crystal & symmetry & system & theory & remark & result \\
\hline
YScOSe2 & P4/nmm & - & hybrid DFT (HSE06) & - & formation energy -2.56 eV per atom \\
MgLaAg2 & R-3m & - & DFT-LDA & - & formation energy -0.28 eV per atom \\
MgCd4S5 & I-4 & - & hybrid DFT (HSE06) & - & theoretical smallest direct gap 2.570 eV; hole mass (harmonic mean over directions) 0.451 m_e \\
WTiS2Se2 & R3m & on the lattice of WSnS2Se2 & rVV10 & - & density of states within about 0.2 eV of the Fermi level 0.454 states/eV per atom \\
Mg2GaSi & Amm2 & -0.75% uniaxial strain along [100] & TM & - & volume 18.6 Å³ per atom \\
Ba2TaS2Se2 & I4/mmm & - & PET-OMat-S (machine-learned potential) & - & elastic constant C44 19.43 GPa; Poisson's ratio (Hill average) 0.283; longitudinal speed of sound in a polycrystal 4.088 km/s; transverse speed of sound in a polycrystal 2.249 km/s; elastic Debye temperature 246.7 K \\
SrNiCuGa & R3m & - & HSE03 & without LO-TO splitting & highest zone-center phonon 225 cm⁻¹ \\
dicopper tin trisulfide & Cc & -0.5% uniaxial strain along [001] & HISS & - & theoretical smallest direct gap 1.413 eV; energy relative to the unstrained cell 0.140 meV/atom; uniaxial stress, positive in tension -0.450 GPa \\
H2HgNCl & Pmma & +1% uniaxial strain along [010], other dimensions held & SCAN+rVV10 & - & theoretical smallest direct gap 2.913 eV \\
Pt3Au6ZnHg2 & Cmm2 & - & HSEsol & - & volume 16.6 Å³ per atom \\
NbCo5 & P-62m & - & PET-OMat-S (machine-learned potential) & - & elastic constant C44 78.03 GPa; Poisson's ratio (Hill average) 0.302; longitudinal speed of sound in a polycrystal 5.573 km/s; transverse speed of sound in a polycrystal 2.966 km/s; elastic Debye temperature 434.1 K \\
LaAgOSe & P4/nmm & +2% uniaxial strain along [001] & r2SCAN+D3(BJ)-ATM & - & volume 20.0 Å³ per atom \\
La2Se2S & R-3m & - & rVV10 & - & volume 32.1 Å³ per atom \\
Pb2HgSSe2 & P3m1 & on the lattice of Cd2HgSSe2 & DFT (r2SCAN) & doubtful: a control may not isolate what it is meant to, or may not be quite as described & mean distance to the nearest neighbour 2.706 Å; mean distance from the Pb site to its 4 nearest neighbours 2.816 Å \\
Cu2AlBS4 & I-4 & - & HISS & without LO-TO splitting & highest zone-center phonon 665 cm⁻¹ \\
Ca3SSe2 & Immm & - & DFT (PBEsol) & - & formation energy -2.10 eV per atom \\
AgCu3Pt2 & P3m1 & - & r2SCAN-L & - & volume 14.2 Å³ per atom \\
ZrAgGa2 & P4/mmm & +3% biaxial strain in the (001) plane, other dimensions held & PET-OMAD-S (machine-learned potential) & without LO-TO splitting & highest zone-center phonon 196 cm⁻¹ \\
ordered Ba1.5Sr0.5PtI & Pm & - & WC & - & density of states within about 0.4 eV of the Fermi level 0.467 states/eV per atom \\
ordered Zn0.5Hg0.5TiO3 & R3 & +2.4% uniaxial strain along [0001], other dimensions held & DFT (PBEsol) & without LO-TO splitting & highest zone-center phonon 665 cm⁻¹ \\
InGaZnO4 & R3m & -2% biaxial strain in the (0001) plane & SevenNet-0 (machine-learned potential) & - & volume 11.9 Å³ per atom \\
Ga7P3Bi2Sb2 & R3m & - & PET-OMAD-S (machine-learned potential) & - & volume 25.5 Å³ per atom \\
LiVF6 & C2/m & +2.4% uniaxial strain along [001] & DFT (r2SCAN) & doubtful: two programs disagree under PBEsol & volume 12.9 Å³ per atom \\
CuPd5As & P4/mmm & - & SevenNet-0 (machine-learned potential) & - & lowest optical phonon at the zone centre (negative if imaginary) 77.79 cm⁻¹ \\